Computed values

the gas-phase dissociation IrMeCl2⁻ → IrMeCl⁻ (rearranged) + Cl; ωB97M-V//ωB97X-D3(BJ) (remark: not checked against measurements; unsure, as CCSD(T) disagrees; a ground state's spin is unsure); dissociation energy D_0: 4.15 eV
gas-phase dissociation SbH2Et⁺ → SbHEt⁺ + H; ωB97M-V//ωB97X-D3(BJ) (remark: not checked against measurements); dissociation energy D_0: 2.00 eV
gas-phase dissociation TeMe(SiH3)⁻ (in loosely held pieces) → Te(SiH3) + CH3⁻; ωB97M-V//ωB97X-D3(BJ) (remark: not checked against measurements); dissociation energy D_0: 2.32 eV
the gas-phase dissociation Hf(NMe2)3⁻ → Hf(NMe2)2 + NMe2⁻; ωB97M-V//ωB97X-D3(BJ) (remark: not checked against measurements; more diffuse functions might bind the anion more); dissociation energy D_0: 3.28 eV
the gas-phase dissociation AsBr3⁻ → AsBr2 + Br⁻; ωB97M-V//ωB97X-D3(BJ) (remark: not checked against measurements); dissociation energy D_0: 1.22 eV
anion dissociation (AlClBr⁻ → AlBr + Cl⁻, gas phase); ωB97M-V//ωB97X-D3(BJ) (remark: not checked against measurements); dissociation energy D_0: 1.80 eV
gas-phase dissociation AlEtCl⁺ → AlCl + C2H5⁺; ωB97M-V//ωB97X-D3(BJ) (remark: not checked against measurements); dissociation energy D_0: 2.35 eV
the gas-phase dissociation SiFBrI⁻ → SiFBr⁻ + I; ωB97M-V//ωB97X-D3(BJ) (remark: not checked against measurements); dissociation energy D_0: 3.43 eV
the gas-phase dissociation SiHBr2I⁻ → SiHBr2⁻ + I; ωB97M-V//ωB97X-D3(BJ) (remark: not checked against measurements); dissociation energy D_0: 1.55 eV
the gas-phase dissociation ZnCl(NiPr2)⁺ → Zn(NiPr2)⁺ + Cl; ωB97M-V//ωB97X-D3(BJ) (remark: not checked against measurements; a ground state's spin is unsure); dissociation energy D_0: 4.14 eV
gas-phase cleavage of InCl(NH₃)⁺ into InCl and NH₃ with charge retention on NH₃; ωB97M-V//ωB97X-D3(BJ) (remark: not checked against measurements); dissociation energy D_0: 2.42 eV
the gas-phase dissociation SeH(tBu)⁺ → Se(tBu) + H⁺; ωB97M-V//ωB97X-D3(BJ) (remark: not checked against measurements); dissociation energy D_0: 8.16 eV
gas-phase dissociation BCl2(OPh)⁺ → BCl2 + OPh⁺; ωB97M-V//ωB97X-D3(BJ) (remark: not checked against measurements); dissociation energy D_0: 4.80 eV
gas-phase dissociation AlH2Et⁻ → AlHEt + H⁻; ωB97M-V//ωB97X-D3(BJ) (remark: not checked against measurements); dissociation energy D_0: 3.00 eV
anion dissociation (TiOBr⁻ → TiBr + O⁻, gas phase); ωB97M-V//ωB97X-D3(BJ) (remark: not checked against measurements; unsure, as CCSD(T) disagrees); dissociation energy D_0: 6.91 eV
fragmentation pathway [CHClBr]⁺ → CHBr + [Cl]⁺ (gas phase); ωB97M-V//ωB97X-D3(BJ) (remark: not checked against measurements; a ground state's spin is unsure); dissociation energy D_0: 8.52 eV
the gas-phase dissociation GaCl3(AsH3)⁺ (in loosely held pieces) → GaCl2(AsH3)⁺ + Cl; ωB97M-V//ωB97X-D3(BJ) (remark: not checked against measurements; DFT may falsely share the charge between the ion's pieces); dissociation energy D_0: 1.47 eV
the gas-phase dissociation BClBr⁺ → BBr⁺ + Cl; ωB97M-V//ωB97X-D3(BJ) (remark: not checked against measurements); dissociation energy D_0: 6.08 eV
Cl atom loss from gas-phase HfCl₃(NCO)⁻ to give HfCl₂(NCO)⁻; ωB97M-V//ωB97X-D3(BJ) (remark: not checked against measurements); dissociation energy D_0: 5.10 eV
the gas-phase dissociation B(CH2tBu)Cl2⁻ → BCl2 + CH2tBu⁻; ωB97M-V//ωB97X-D3(BJ) (remark: not checked against measurements); dissociation energy D_0: 4.44 eV
the gas-phase dissociation HfCl4(PH3)⁺ → HfCl3(PH3)⁺ + Cl; ωB97M-V//ωB97X-D3(BJ) (remark: not checked against measurements); dissociation energy D_0: 1.50 eV
the gas-phase dissociation ZnCl(OiPr)⁺ → Zn(OiPr)⁺ + Cl; ωB97M-V//ωB97X-D3(BJ) (remark: not checked against measurements; the ion is at best metastable); dissociation energy D_0: 3.21 eV
anion dissociation (GeF(OH)₃⁻ → Ge(OH)₃ + F⁻, gas phase); ωB97M-V//ωB97X-D3(BJ) (remark: not checked against measurements); dissociation energy D_0: 2.48 eV
gas-phase dissociation 1-C4H8⁺ → CH3CHCHCH2 + H⁺, parent molecule: 1-butene; ωB97M-V//ωB97X-D3(BJ) (remark: not checked against measurements); dissociation energy D_0: 7.69 eV
anion dissociation (CrCl₃⁻ → CrCl₂ + Cl⁻, gas phase); ωB97M-V//ωB97X-D3(BJ) (remark: not checked against measurements); dissociation energy D_0: 3.09 eV
the gas-phase dissociation WO(OH)⁻ → WO + OH⁻; ωB97M-V//ωB97X-D3(BJ) (remark: not checked against measurements; a ground state's spin is unsure); dissociation energy D_0: 4.60 eV
gas-phase dissociation OEt⁻ → C2H5⁻ + O, parent molecule: ethoxyl radical; ωB97M-V//ωB97X-D3(BJ) (remark: not checked against measurements); dissociation energy D_0: 5.82 eV
gas-phase dissociation MoO2Cl2(NMe3)⁻ → MoO2Cl(NMe3)⁻ + Cl; ωB97M-V//ωB97X-D3(BJ) (remark: not checked against measurements; far from the other functionals; a ground state's spin is unsure); dissociation energy D_0: 4.39 eV
the gas-phase dissociation In(O)H⁺ → InO + H⁺; ωB97M-V//ωB97X-D3(BJ) (remark: not checked against measurements; unsure, as CCSD(T) disagrees); dissociation energy D_0: 6.93 eV
anion dissociation (Y(SiH₃)Cl₂⁻ → Y(SiH₃)Cl + Cl⁻, gas phase); ωB97M-V//ωB97X-D3(BJ) (remark: not checked against measurements); dissociation energy D_0: 3.35 eV
gas-phase dissociation PhEt⁺ → C8H9 (SMILES C[CH]c1ccccc1) + H⁺, parent molecule: ethylbenzene; ωB97M-V//ωB97X-D3(BJ) (remark: not checked against measurements); dissociation energy D_0: 8.59 eV
the gas-phase dissociation FeH2⁻ → FeH + H⁻; ωB97M-V//ωB97X-D3(BJ) (remark: not checked against measurements); dissociation energy D_0: 3.04 eV